At the HSE06 level, the (10-14) surface of Sr2RhRuO6 (R-3) (ending in 2 O over Sr2RhRuO2, from the bulk band edges) shows an E_vac − E_CBM of 4.84 eV.

According to HSE06, a (001) slab of monoclinic Fe₃Ba₄Se₁₀ (P2₁/c) (top layer Se, then Ba, from the bulk band edges) has an E_vac − E_CBM of 2.62 eV.

According to HSE06, the (0001) surface of MoN2 (P63/mmc) (ending in N over Mo, from the bulk band edges) has an E_vac − E_CBM of 5.43 eV.

At the HSE06 level, a (110) slab of orthorhombic InCu₃BaS₄ (Ama2) (top layer 3 S, then CuS, from the bulk band edges) shows an E_vac − E_CBM of 3.42 eV.

At the r2SCAN level, a (101̄0) slab of hexagonal AgLa₃GeS₇ (P6₃) (top layer S, then S and La, from the bulk band edges) shows an E_vac − E_CBM of 3.62 eV.

According to r2SCAN, the (001) surface of K2MoO3S (C2/m) (ending in S over O, from the bulk band edges) has an E_vac − E_CBM of 3.27 eV.

At the r2SCAN+U level, a (101̄) slab of monoclinic VTaO₄ (P2₁/c) (top layer 2 O, then TaV, from the bulk band edges) shows an E_vac − E_CBM of 5.36 eV.

According to r2SCAN+U, a (011̄2) slab of 1:2 ordered perovskite barium cobalt niobate (top layer half a plane of O, then BaNbO, from the bulk band edges) has an E_vac − E_CBM of 2.59 eV.

According to r2SCAN+rVV10, a (011̄) slab of triclinic C₁₄H₁₈Cu₂N₂O₁₄ (P1̄) (top layer H (out of HO), then HO, 2 H, 2 H, O (out of HO) and H, from the bulk band edges) has an E_vac − E_CBM of 4.35 eV.

According to HSE06, the (210) surface of SrAl4O7 (Pmn21) (ending in O over Al, from the bulk band edges) has an E_vac − E_CBM of 4.15 eV.

At the HSE06 level, a (101̄0) slab of trigonal ZrGa₂Ba₃O₈ (P3̄m1) (top layer BaGaO₂, then 2 O, from the bulk band edges) shows an E_vac − E_CBM of 0.12 eV.

At the HSE06 level, a (110) slab of tetragonal MgCu₂SiTe₄ (I4̄2m) (top layer half a plane of Cu, then Te, from the bulk band edges) shows an E_vac − E_CBM of 4.10 eV.

According to r2SCAN+rVV10, a (011) slab of monoclinic tin selenohypodiphosphate (P2₁/c) (top layer Se, then Sn, from the bulk band edges) has an E_vac − E_CBM of 4.16 eV.

At the r2SCAN+rVV10 level, a (100) slab of orthorhombic UB₄H₁₆ (Cmcm) (top layer 2 H, then H, B, H (out of 3 H) and 2 H, from the bulk band edges) shows an E_vac − E_CBM of 6.64 eV.

At the r2SCAN+U level, the (10-11) surface of Ba3NiRu2O9 (P63/mmc) (ending in BaO over half a plane of Ni and BaO, from the bulk band edges) shows an E_vac − E_CBM of 2.47 eV.

According to r2SCAN, a (102) slab of chalcopyrite copper aluminum sulfide (top layer CuAlS₂, then CuAlS₂, from the bulk band edges) has an E_vac − E_CBM of 3.35 eV.

According to HSE06, a (101) slab of tetragonal RhMgSr₂O₆ (I4/m) (top layer half a plane of Mg, then O, from the bulk band edges) has an E_vac − E_CBM of 4.01 eV.

According to HSE06, the (20-1) surface of Ag2Al2SeS3 (C2) (ending in S over Al, from the bulk band edges) has an E_vac − E_CBM of 3.92 eV.

According to r2SCAN, the (311) surface of LiAlSi (F-43m) (ending in half a plane of Li over Si, from the bulk band edges) has an E_vac − E_CBM of 3.92 eV.

According to r2SCAN, a (011̄2) slab of rhombohedral calcium zirconium oxide (R3̄) (top layer O, then O and Ca, from the bulk band edges) has an E_vac − E_CBM of 0.45 eV.

According to HSE06, the (01-12) surface of Ba3In4O9 (R32) (ending in half a plane of BaO over O, from the bulk band edges) has an E_vac − E_CBM of 1.95 eV.

At the r2SCAN+rVV10 level, the (001) surface of Ba2GeS4 (Pnma) (ending in Ba over 2 S, from the bulk band edges) shows an E_vac − E_CBM of 2.08 eV.

According to HSE06, the (011) surface of SrGeO3 (P-1) (ending in Sr (out of SrO2) over O, 2 O (out of GeO3), O, SrGe, GeO (out of GeO3), O, Sr, 2 O (out of SrO2) and Ge2O2, from the bulk band edges) has an E_vac − E_CBM of 0.91 eV.

According to r2SCAN+rVV10, a (101̄) slab of triclinic C₂₆H₂₈CdN₄O₈ (P1̄) (top layer H (out of HO), then H (out of CH₃), C, CH, C (out of CH), H (out of CH), C, CH₂ (out of CH₃), O, H, CH, O (out of HO) and CH₄N, from the bulk band edges) has an E_vac − E_CBM of 2.58 eV.

According to r2SCAN+rVV10, a (110) slab of cubic barium phosphide (Ia3̄) (top layer Ba₂P, then Ba, from the bulk band edges) has an E_vac − E_CBM of 1.91 eV.

At the HSE06 level, a (100) slab of orthorhombic caesium chromate (Pnma) (top layer Cs, then O, from the bulk band edges) shows an E_vac − E_CBM of 1.82 eV.

At the HSE06 level, a (0001) slab of NASICON-type MnTi₄P₆O₂₄ (top layer Ti, then 3 O, from the bulk band edges) shows an E_vac − E_CBM of 4.59 eV.

At the r2SCAN+rVV10 level, a (112) slab of tetragonal BiCa₂Ba₂SbS (I4mm) (top layer half a plane of Ca, then Ba and Sb, from the bulk band edges) shows an E_vac − E_CBM of 1.87 eV.

According to HSE06, a (001) slab of tetragonal ordered Cd₀.₅Zn₀.₅SnAs₂ (I4̄) (top layer half a plane of As, then ZnSn, from the bulk band edges) has an E_vac − E_CBM of 4.75 eV.

At the HSE06 level, the (10-110) surface of TlTbSe2 (R-3m) (ending in Se over TlTb, from the bulk band edges) (remark: 4f levels left out) shows an E_vac − E_CBM of 2.86 eV.

According to r2SCAN, a (100) slab of cubic aluminium fluoride (top layer half a plane of F, then AlF₂, from the bulk band edges) has an E_vac − E_CBM of 3.44 eV.

According to HSE06, a (101̄1) slab of rhombohedral Ru₃Hf₂Sb₂ (R3m) (top layer Hf, then Ru, Sb, Ru, Hf and Ru, from the bulk band edges) has an E_vac − E_CBM of 2.16 eV.